| Compound | System | Method | Remark | Result |
|---|---|---|---|---|
| near-interface V_O–H complex for SiO2 on polar-face 4H-SiC | 2.6 Å into the amorphous SiO2 from interface 1, the Si face, (0001), of 4H-SiC against SiO2 | DFT-HSE06 | one site in one model; shallow levels aren't counted; the passivant doesn't stay bonded at the defect | most stable defect charge state at the valence-band edge of 4H-SiC 1 e; stable charge state at the CBM of 4H-SiC -1 e |
| CoCl2 + SiH2I2 → CoClI + SiH2ClI ligand-exchange transition state in the gas phase | quartet path | ωB97X-D3(BJ) | - | Co-Cl distance (breaking bond) 2.37 Å; Co–Cl Mayer BO (bond being broken) 0.47; Si-I distance (breaking bond) 2.72 Å; Si–I Mayer BO (bond being broken) 0.70; Co···I separation in the nascent bond 2.61 Å; Mayer bond order between the bond-forming Co and I atoms 0.62 |